First-principles data

Within DFT-PBE, a (0 1 0) slab of Sc2In2AlN5 (space group Imm2) (d_slab = 6.9 Å) is found to have an ionization energy of 4.2 eV.
Within DFT-PBE, a neutral hafnium vacancy (VHf) in a sheet of Hf2ZrS4Te2 (supercell of 36 atoms) is found to have an ionization energy of 5.7 eV.
Within PBE+D3(BJ), a (1 0 0) slab of Zn3SSe2 (space group Cmc21) (d_slab = 17.6 Å) is found to have an ionization energy of 5.8 eV.
A (1 0 0) slab of Ga3Al2P4As (space group Imm2) (d_slab = 5.9 Å) was studied in HSE06@PBE, where its ionization energy equals 5.9 eV.
Within DFT-PBEsol, a (0 1 0) slab of AgCuSnSe3 (space group Cm) (d_slab = 8.3 Å) is found to have an ionization energy of 5.2 eV.
Within DFT-PBEsol, the (010) surface of In2GaAl2As5 (space group Cm) (8.3 Å film) is found to have an ionization energy of 5.1 eV.
Within PBE+D3, a (1 0 0) slab of Al2PAs (space group P-4m2) (d_slab = 6.0 Å) is found to have an ionization energy of 5.5 eV.
Within DFT-PBE, a (1 1 0) slab of GeSiO4 (space group I41md) (d_slab = 6.5 Å) is found to have an ionization energy of 8.4 eV.
A (0 1 0) slab of ZrHfO4 (space group Pmmn) (d_slab = 7.1 Å) was studied in DFT-r2SCAN, where its ionization energy equals 6.1 eV.
Within DFT-PBEsol, a (11-20) slab of InAlP2 (space group P3m1) (d_slab = 4.0 Å) is found to have an ionization energy of 5.8 eV.
Within DFT-PBE, a (11-20) slab of NaNdS2 (space group R-3m) (d_slab = 4.1 Å) is found to have an ionization energy of 4.5 eV.
A (110) film of InAs (~13 Å thick, outermost As replaced by Sb) was studied in PBE+D2, where its ionization energy equals 4.5 eV.
A (10-10) slab of ScInGa2O6 (space group P-3m1) (d_slab = 11.5 Å) was studied in DFT-PBE, where its ionization energy equals 6.4 eV.
Within PBE0@PBE, a (0 1 0) slab of CdZn2Se3 (space group Imm2) (d_slab = 6.2 Å) is found to have an ionization energy of 6.8 eV.
Within DFT-PBE, a (11-20) slab of CdZnSSe (space group P3m1) (d_slab = 6.1 Å) is found to have an ionization energy of 5.9 eV.
Within DFT-HSE06, the (11-20) surface of Ca2NH (space group P-3m1) (7.0 Å film) is found to have an ionization energy of 2.8 eV.
Within revTPSS, a sheet of Sc2Te3 is found to have an ionization energy of 5.3 eV.
Within PBE+D3(BJ), a sheet of Zr3TiSe8 (space group Pmm2) (thickness of 2 layers) (remark: doubtful) is found to have an ionization energy of 5.7 eV.
The (10-10) surface of Cu2InGaO4 (space group P-3m1) (8.2 Å film) was studied in DFT-PBEsol, where its ionization energy equals 5.0 eV.
Within DFT (LDA), the (11-20) surface of Al2AsSb (space group R3m) (10.5 Å film) is found to have an ionization energy of 5.0 eV.
A (11-20) slab of MgCdSSe (space group P3m1) (d_slab = 4.2 Å) was studied in DFT-PBEsol, where its ionization energy equals 6.4 eV.
Within DFT-PBE, a (0001) slab of phenacite-type Ge3N4 (d_slab = 7.7 Å) is found to have an ionization energy of 5.9 eV.
Within DFT-PBEsol, the (11-20) surface of YLuO3 (space group P63/mmc) (7.3 Å film) is found to have an ionization energy of 4.5 eV.
Within optB88-vdW, a (11-20) slab of RbLaS2 (space group R-3m) (d_slab = 8.5 Å) is found to have an ionization energy of 4.4 eV.